Calculated properties

tetragonal Zr3Ru (space group P4/mmm); r²SCAN; elastic constant (C11) 238 GPa; elastic constant (C12) 70.8 GPa; elastic constant (C13) 80.9 GPa; elastic constant (C33) 171 GPa; elastic constant (C44) 59.9 GPa; elastic constant (C66) 42.9 GPa
monoclinic Na2Cd3Si3O10 (space group C2/c); r²SCAN; electron mass (at 23° from [101]) 0.41 m_e; electron mass (along b) 0.42 m_e; electron mass (along [10−1]) 0.45 m_e